Computed values

dissociation of adsorbed H2O into adsorbed OH and H on Cl-precovered Rh(111) (7.0 Cl atoms per nm²), 1.01 nm² of surface per periodic cell
functional: harmonic transition-state theory on RPBE//rev-vdW-DF2
log10 of the forward rate constant in s⁻¹ (200 °C): -2.1
log10 of the forward rate constant in s⁻¹ (300 °C): 0.6
log10 of the forward rate constant in s⁻¹ (400 °C): 2.6
log10 of the backward rate constant in s⁻¹ (300 °C, per site at unit coverages): 9.7
log10 of the reaction probability per collision from the gas (300 °C, if the layer doesn't block it): -15.8

elementary reaction *Al(Me-amd)(C2H5)2 → *Al(Me-amd)(C2H5) + *C2H5 on IrAl(110) (Al/Ir termination), Me-amd: N,N'-dimethylacetamidinate
functional: harmonic transition-state theory on optB88-vdW//rev-vdW-DF2
remark: the same calculation in rev-vdW-DF2 missed its lab check on barriers
log10 of the forward rate constant in s⁻¹ (200 °C): 13.0
log10 of the forward rate constant in s⁻¹ (300 °C): 13.1
log10 of the forward rate constant in s⁻¹ (400 °C): 13.1
log10 of the backward rate constant in s⁻¹ (300 °C, per site at unit coverages): 9.2
log10 of the reaction probability per collision from the gas (300 °C): 0.0

the reaction CH3NHCHCH2* → CH3NHCCH2* + H* on Co(0001)
functional: harmonic transition-state theory on rev-vdW-DF2
remark: this method missed its lab check on barriers
log10 of the forward rate constant in s⁻¹ (200 °C): 9.4
log10 of the forward rate constant in s⁻¹ (300 °C): 10.1
log10 of the forward rate constant in s⁻¹ (400 °C): 10.6
log10 of the backward rate constant in s⁻¹ (300 °C, per site at unit coverages): 8.6
log10 of the reaction probability per collision from the gas (300 °C): 0.0

surface reaction CH3OH(ads) + F(ads) → CH3O(ads) + HF(ads) on Ir(111) bearing 11.6 preadsorbed F per nm², 1.03 nm² of surface per periodic cell
functional: harmonic transition-state theory on optB88-vdW//rev-vdW-DF2
remark: the same calculation in rev-vdW-DF2 missed its lab check on clean surfaces' barriers; only an estimate, as no saddle converged; may be too fast, as any rise to the separated fragments isn't counted
log10 of the forward rate constant in s⁻¹ (200 °C, per site at unit coverages): 8.5
log10 of the forward rate constant in s⁻¹ (300 °C, per site at unit coverages): 9.4
log10 of the forward rate constant in s⁻¹ (400 °C, per site at unit coverages): 9.9

SiH3OC(CH3)(CHC(CH3)(O))* → acac* + SiH3* on Ni(111), acac: acetylacetonate
functional: harmonic transition-state theory on RPBE//rev-vdW-DF2
remark: a lower, chelated state may have been missed; the path may rise further; it probably has a faster way to split; only an estimate, as no saddle converged; the reactant is unbound in this method, so this means little
log10 of the forward rate constant in s⁻¹ (200 °C): 5.9
log10 of the forward rate constant in s⁻¹ (300 °C): 6.9
log10 of the forward rate constant in s⁻¹ (400 °C): 7.6

splitting of Al(CH2CHCH2)(C2H5)* into Al(C2H5)* + CH2CHCH2* on the mixed aluminum/cobalt-terminated CoAl(110) surface
functional: harmonic transition-state theory on RPBE//rev-vdW-DF2
log10 of the forward rate constant in s⁻¹ (200 °C): 10.4
log10 of the forward rate constant in s⁻¹ (300 °C): 10.8
log10 of the forward rate constant in s⁻¹ (400 °C): 11.1
log10 of the backward rate constant in s⁻¹ (300 °C, per site at unit coverages): 7.2

cyclo[C(CH3)CH2CH2CH2CH2CH]* → cyclo[C(CH3)CH2CH2CH2CHCH]* + H* on Mo(110)
functional: harmonic transition-state theory on rev-vdW-DF2
remark: this method missed its lab check on barriers
log10 of the forward rate constant in s⁻¹ (200 °C): 12.6
log10 of the forward rate constant in s⁻¹ (300 °C): 12.7
log10 of the forward rate constant in s⁻¹ (400 °C): 12.8
log10 of the backward rate constant in s⁻¹ (300 °C, per site at unit coverages): 6.7
log10 of the reaction probability per collision from the gas (300 °C): 0.0

*RuO4 → *RuO3 + *O over Ru(0001)
functional: harmonic transition-state theory on optB88-vdW//rev-vdW-DF2
remark: the same calculation in rev-vdW-DF2 missed its lab check on barriers; it probably has a faster way to split; the saddle is mainly another motion than the bond's breaking; further bonds break past the saddle
log10 of the forward rate constant in s⁻¹ (200 °C): 10.1
log10 of the forward rate constant in s⁻¹ (300 °C): 10.4
log10 of the forward rate constant in s⁻¹ (400 °C): 10.6
log10 of the backward rate constant in s⁻¹ (300 °C, per site at unit coverages): 1.1
log10 of the reaction probability per collision from the gas (300 °C): 0.0

CH3CCHCCH3* → CH3CCHCCH2* + H* on Al-terminated θ-CuAl2(001) with 10.9 O/nm² preadsorbed, 1.46 nm² of surface per periodic cell
functional: harmonic transition-state theory on RPBE//rev-vdW-DF2
remark: the surface itself rearranges; the layer has a lower arrangement that the search missed; the barrier may be too high, as the path starts above the reactants' lowest state; the layer rearranges into a higher form than its reference, and a lower one may exist; may include a further rebuilding of the surface
log10 of the forward rate constant in s⁻¹ (200 °C): -11.4
log10 of the forward rate constant in s⁻¹ (300 °C): -7.2
log10 of the forward rate constant in s⁻¹ (400 °C): -4.3

SiI4* dissociation to SiI3* + I* on the CoSi(100) surface exposing both Co and Si
functional: harmonic transition-state theory on optB88-vdW//rev-vdW-DF2
remark: the same calculation in rev-vdW-DF2 missed its lab check on barriers; an adsorbate has partly split; further bonds break past the saddle
log10 of the forward rate constant in s⁻¹ (200 °C): 12.1
log10 of the forward rate constant in s⁻¹ (300 °C): 12.2
log10 of the forward rate constant in s⁻¹ (400 °C): 12.2

*WF2 → *WF + *F over W(110)
functional: harmonic transition-state theory on optB88-vdW//rev-vdW-DF2
remark: the same calculation in rev-vdW-DF2 missed its lab check on barriers
log10 of the forward rate constant in s⁻¹ (200 °C): 5.9
log10 of the forward rate constant in s⁻¹ (300 °C): 7.2
log10 of the forward rate constant in s⁻¹ (400 °C): 8.2
log10 of the backward rate constant in s⁻¹ (300 °C, per site at unit coverages): 8.4

the reaction SiCl2F2* → SiClF2* + Cl* on Si-terminated MnP-type RhSi(011) (axes b < a < c)
functional: harmonic transition-state theory on r²SCAN+rVV10//rev-vdW-DF2
remark: the same calculation in rev-vdW-DF2 missed its lab check on barriers
log10 of the forward rate constant in s⁻¹ (200 °C): 3.9
log10 of the forward rate constant in s⁻¹ (300 °C): 5.4
log10 of the forward rate constant in s⁻¹ (400 °C): 6.4
log10 of the backward rate constant in s⁻¹ (300 °C, per site at unit coverages): -6.7
log10 of the reaction probability per collision from the gas (300 °C): -7.1

reaction CO* → C* + O* on Sc/Si-terminated ScSi(010) (axes c < a < b)
functional: harmonic transition-state theory on rev-vdW-DF2
remark: this method missed its lab check on barriers; the program warned about an electronic state
log10 of the forward rate constant in s⁻¹ (200 °C): 6.0
log10 of the forward rate constant in s⁻¹ (300 °C): 7.2
log10 of the forward rate constant in s⁻¹ (400 °C): 8.0
log10 of the backward rate constant in s⁻¹ (300 °C, per site at unit coverages): 3.9
log10 of the reaction probability per collision from the gas (300 °C): 0.0

*CH3C(N)NCH2O → *CH3C(N)NCHO + *H over Cu(111)
functional: harmonic transition-state theory on optB88-vdW//rev-vdW-DF2
remark: the same calculation in rev-vdW-DF2 missed its lab check on barriers
log10 of the forward rate constant in s⁻¹ (200 °C): 6.2
log10 of the forward rate constant in s⁻¹ (300 °C): 7.4
log10 of the forward rate constant in s⁻¹ (400 °C): 8.3
log10 of the backward rate constant in s⁻¹ (300 °C, per site at unit coverages): 2.7

reaction H2O* + Cl* → HCl* + OH* on Mo/Si-terminated tetragonal MoSi2(110)
functional: harmonic transition-state theory on rev-vdW-DF2
remark: this method missed its lab check on barriers
log10 of the forward rate constant in s⁻¹ (200 °C, per site at unit coverages): 3.2
log10 of the forward rate constant in s⁻¹ (300 °C, per site at unit coverages): 4.7
log10 of the forward rate constant in s⁻¹ (400 °C, per site at unit coverages): 5.8
log10 of the backward rate constant in s⁻¹ (300 °C, per site at unit coverages): 11.7

AlBrCl3* dissociation to AlBrCl2* + Cl* on the Al3Sc(111) surface exposing both Al and Sc
functional: harmonic transition-state theory on rev-vdW-DF2
remark: this method missed its lab check on barriers
log10 of the forward rate constant in s⁻¹ (200 °C): 9.3
log10 of the forward rate constant in s⁻¹ (300 °C): 9.8
log10 of the forward rate constant in s⁻¹ (400 °C): 10.2
log10 of the backward rate constant in s⁻¹ (300 °C, per site at unit coverages): 3.1

reaction Al(N(CH3)2)(CH3)2* → Al(N(CH3)2)(CH3)* + CH3* on Al-terminated Al3Ta(110)
functional: harmonic transition-state theory on optB88-vdW//rev-vdW-DF2
remark: the same calculation in rev-vdW-DF2 missed its lab check on barriers; an earlier saddle may be higher; no saddle was found on the path
log10 of the forward rate constant in s⁻¹ (200 °C): 13.0
log10 of the forward rate constant in s⁻¹ (300 °C): 13.1
log10 of the forward rate constant in s⁻¹ (400 °C): 13.1
log10 of the backward rate constant in s⁻¹ (300 °C, per site at unit coverages): 12.2
log10 of the reaction probability per collision from the gas (300 °C): 0.0

reaction CoCp(CO)2* → Co(cyclo[CCHCHCHCH])(CO)2* + H* on Si-terminated CoSi2(111)
functional: harmonic transition-state theory on RPBE//rev-vdW-DF2
log10 of the forward rate constant in s⁻¹ (200 °C): 3.1
log10 of the forward rate constant in s⁻¹ (300 °C): 4.8
log10 of the forward rate constant in s⁻¹ (400 °C): 5.9
log10 of the backward rate constant in s⁻¹ (300 °C, per site at unit coverages): 4.8
log10 of the reaction probability per collision from the gas (300 °C): -14.6

reaction CH2NH2* → CH2NH* + H* on Si-terminated ZrSi2(021) (axes c < a < b)
functional: harmonic transition-state theory on RPBE//rev-vdW-DF2
log10 of the forward rate constant in s⁻¹ (200 °C): 0.7
log10 of the forward rate constant in s⁻¹ (300 °C): 2.9
log10 of the forward rate constant in s⁻¹ (400 °C): 4.4
log10 of the backward rate constant in s⁻¹ (300 °C, per site at unit coverages): 3.6

the reaction AlH3(N(CH3)3)* → AlH2(N(CH3)3)* + H* on Al-terminated RuAl(100) precovered with 14.9 Al per nm², 1.07 nm² cell
functional: harmonic transition-state theory on optB88-vdW//rev-vdW-DF2
remark: the same calculation in rev-vdW-DF2 missed its lab check on clean surfaces' barriers; a bond is so stretched that an adsorbate may be little more than its pieces; an adsorbed state may be short-lived; the layer is metastable; may be too fast, as any rise to the separated fragments isn't counted
log10 of the forward rate constant in s⁻¹ (200 °C): 10.0
log10 of the forward rate constant in s⁻¹ (300 °C): 10.3
log10 of the forward rate constant in s⁻¹ (400 °C): 10.5

the reaction CHOH* → CH* + OH* on N/Ti-terminated TiN(100)
functional: harmonic transition-state theory on rev-vdW-DF2
remark: this method missed its lab check on barriers
log10 of the forward rate constant in s⁻¹ (200 °C): 10.4
log10 of the forward rate constant in s⁻¹ (300 °C): 10.9
log10 of the forward rate constant in s⁻¹ (400 °C): 11.3
log10 of the backward rate constant in s⁻¹ (300 °C, per site at unit coverages): 3.5

AlHF* dissociation to AlH* + F* on the RhAl(110) surface exposing both Al and Rh
functional: harmonic transition-state theory on r²SCAN+rVV10//rev-vdW-DF2
remark: the same calculation in rev-vdW-DF2 missed its lab check on barriers; a bond is so stretched that an adsorbate may be little more than its pieces
log10 of the forward rate constant in s⁻¹ (200 °C): -5.3
log10 of the forward rate constant in s⁻¹ (300 °C): -2.2
log10 of the forward rate constant in s⁻¹ (400 °C): 0.0

dissociation of SiHOCH3* into SiOCH3* and H* on the Si-terminated HfSi(210) surface (lattice parameters b < c < a)
functional: harmonic transition-state theory on rev-vdW-DF2
remark: this method missed its lab check on barriers
log10 of the forward rate constant in s⁻¹ (200 °C): 8.8
log10 of the forward rate constant in s⁻¹ (300 °C): 9.6
log10 of the forward rate constant in s⁻¹ (400 °C): 10.2
log10 of the backward rate constant in s⁻¹ (300 °C, per site at unit coverages): 11.5